{"formula": "interstitial H near the Al2O3/GaAs(001) interface, the GaAs being As-terminated", "case": "8.8 Å into the GaAs from interface 1, the upper As-terminated (001) face of GaAs against Al2O3, bonded to 1 As + 1 Ga at charge +1, bonded to 1 Ga at charge -1", "xc": "TASK", "remark": "one site in one model; the same calculation in HSE06 missed its lab check", "+1/-1 trap level above the GaAs valence band edge [eV]": 0.72}
{"formula": "As-vacancy defect near the interface between HfO2 and GaAs(110)", "case": "5.0 Å into the GaAs from interface 1, the upper (110) face of GaAs against HfO2, at a site bonded to 4 Ga", "xc": "HISS", "remark": "one site in one model; a metastable level in HSE06; the defect moves or rebonds away from this site; the same calculation in HSE06 missed its lab check", "-1/-2 trap level above the GaAs valence band edge [eV]": 1.33, "-2/-3 trap level above the GaAs valence band edge [eV]": 0.80}